Simulation summary

Crystal & Symmetry & Theory & Remark & Magnetic moment per atom [μB per atom] \\
\hline
NbVCN & R3m & r²SCAN & - & 0.0 \\
MgV3(BO3)2(CO3)2 & P-1 & r²SCAN & - & 0.3 \\
SrPb2Cl6 & P3 & r2SCAN+rVV10 & - & 0.0 \\
Sr3SeCl4 & R-3m & PBE & - & 0.0 \\
NaHg2O2I & P6222 & PBE & - & 0.0 \\
(H3O)KBeF4 & P3 & r2SCAN+rVV10 & - & 0.0 \\
Co7Pt intermetallic & Fmm2 & r²SCAN & - & 1.6 \\
BOBr & I4/m & r²SCAN & - & 0.0 \\
Rb2MgSiSe4 & I-42m & r2SCAN+rVV10 & - & 0.0 \\
Li2SrCdAs2 (lithium strontium cadmium arsenide) & Pmc21 & r²SCAN & - & 0.0 \\
Cs4CaCdSe4 (cesium calcium cadmium selenide) & Pban & r2SCAN+rVV10 & - & 0.0 \\
NaNi2FeO6 (sodium nickel iron oxide) & P1 & r²SCAN & the magnetic order is undecided & 0.0 \\
rubidium triborate (RbB3O5) & C2/c & r2SCAN+rVV10 & - & 0.0 \\
Ti5ReSi4 (titanium rhenium silicide) & P4/m & r²SCAN & - & 0.0 \\
NaCu4Se3 (sodium copper selenide) & R-3m & r²SCAN & - & 0.0 \\
TiFe2P2 (titanium iron phosphide) & I4/mmm & r²SCAN & - & 0.0 \\